| formula | space group | system | theory | result |
|---|---|---|---|---|
| α-BaCu2S2(210) slab | - | outermost layer Cu, subsurface Cu and Ba | r²SCAN | Δz of surface Cu (positive away from the slab center) -0.73 angstrom |
| rhombohedral InSb2Te4(10-17) slab | No. 166 | outermost layer Te, subsurface SbTe | r²SCAN+rVV10 | Δz of surface Te (positive away from the slab center) 0.00 angstrom |
| orthorhombic MgZr2O5(001) slab | No. 63 | outermost layer half a plane of MgO, subsurface O | r²SCAN | surface energy per unit area 1.2 J/m² |
| orthorhombic Bi3GaS6(110) slab | No. 36 | outermost layer S, subsurface Bi, S and S | r²SCAN+rVV10 | calculated surface electronic gap 1.46 eV |
| tetragonal GdRu2Ge2(001) slab | No. 139 | outermost layer Ge, subsurface 2 Ru | r²SCAN | workfunction 5.0 eV |
| Lu0.875Sc0.125VO4 | I41/amd | random alloy | HSE | calculated band gap with SOC 4.43 eV; calculated bowing constant of the band gap 0.09 eV |
| fcc Ni | - | H diffusing interstitially | r²SCAN | migration barrier in all three dimensions 0.40 eV |
| monoclinic Na2S2O3 | No. 14 | F_O, at (0.16, 0.7, 0.12) on a 4e lattice site | r²SCAN with HSE06 band edges | no. of unpaired electrons for defect charge +1 0.00; no. of unpaired electrons for defect charge 0 1; no. of unpaired electrons for defect charge -1 0.00 |